First-principles data

crystal & system & theory & remark & molecular adsorption energy (negative if bound) [eV] \\
\hline
a-SiO₂ with a surface OH coverage of 4.1 per nm² & MoO2Cl2 adsorbed on a full inhibitor layer of methanesulfonic acid (bound by MeSO3H + OH* → CH3SO3* + H2O; 3.4 per nm²), 1.45 nm² cell & ωB97M-V//r²SCAN+rVV10 & not checked against measurements; one patch of a glass that a learned potential made; the slab has a lower form & -0.68 \\